Formula  Space group  Method  Remark  Mixing enthalpy with respect to F-43m Cr2CoGe and F-43m Mn2CoGe [meV atom⁻¹]
Co4Cr5Mn3Ge4  #215  LDA (VWN)  doubtful: it includes the strain energy of another functional's geometry  -20.14